Computed values

A (11-26)-oriented surface of PrAg3Te3 (space group R-3, rhombohedral) was studied in r2SCAN, where its surface energy γ equals 0.3 J/m².
A (310)-oriented surface of BaOsGa3 (space group Pm-3m, cubic) was studied in r2SCAN (remark: perhaps lowered by a distortion), where its surface energy γ equals 1.1 J/m².
A (311)-oriented surface of rock-salt GeTe was studied in r²SCAN+rVV10, where its surface energy γ equals 0.4 J/m².
A (101)-oriented surface of Ti5VC3 (space group C2/m, monoclinic) was studied in r2SCAN, where its surface energy γ equals 2.1 J/m².
A (01-12)-oriented surface of GaSn2Bi (space group R3m, rhombohedral) was studied in r²SCAN+rVV10, where its surface energy γ equals 0.6 J/m².
Within r2SCAN, a (111)-oriented surface of CaPbO3 (space group P-1, triclinic) is found to have a surface energy γ of 0.7 J/m².
A (10-12)-oriented surface of Tl3Te2 (space group P-3m1, trigonal) was studied in r2SCAN, where its surface energy γ equals 0.1 J/m².
The (116) surface of Sr2Pd2Pt2P3 (space group I-4m2) was studied in r2SCAN, where its surface energy γ equals 1.0 J/m².
Within r²SCAN+rVV10, a (100)-oriented surface of MgSc2S4 (space group Fd-3m, cubic) is found to have a surface energy γ of 0.7 J/m².
A (331)-oriented surface of elpasolite Cs2NaMoCl6 was studied in r²SCAN+U+rVV10, where its surface energy γ equals 0.4 J/m².
A (114)-oriented surface of scheelite-type KTcO4 was studied in r2SCAN, where its surface energy γ equals 0.2 J/m².
The (110) surface of In3SbSe2 (space group I4/mmm) was studied in r²SCAN+rVV10, where its surface energy γ equals 0.4 J/m².
A (010)-oriented surface of Er2CuGe4O12 (space group P-1, triclinic) was studied in r2SCAN, where its surface energy γ equals 0.8 J/m².
Within r2SCAN, a (010)-oriented surface of SrMg8Zn15S24 (space group P1, triclinic) is found to have a surface energy γ of 0.4 J/m².
Within r2SCAN, the (111) surface of Tb2Pt9Ge3 (space group C2/c) is found to have a surface energy γ of 1.5 J/m².
Within PBEsol, the (114) surface of YZrRu2 (space group P4/mmm) is found to have a surface energy γ of 2.2 J/m².